LDA predicts that Pb2HgS2I2 (C2/m) has an atomic volume of 30 Å^3/atom.